Calculated properties

## cubic potassium tantalate
a symmetry test for piezoelectricity results
largest ratio of the squared effective piezoelectric coefficient e31,f to the absolute permittivity: 0.0 GPa
hydrostatic piezoelectric charge coefficient: 0.0 pC/N
largest shear component of the piezoelectric tensor dij: 0.0 pC/N
largest squared coupling factor of the thickness-shear mode: 0.0 %

## tetragonal NaBaMgGaSe4 in #82
DFT-PBEsol results
largest ratio of the squared effective piezoelectric coefficient e31,f to the absolute permittivity: 10.0 GPa

## tetragonal Zn(NH2)F in #107
a symmetry test for piezoelectricity results
largest ratio of the squared effective piezoelectric coefficient e31,f to the absolute permittivity: 0.0 GPa
hydrostatic piezoelectric charge coefficient: 0.0 pC/N
largest shear component of the piezoelectric tensor dij: 0.0 pC/N
largest squared coupling factor of the thickness-shear mode: 0.0 %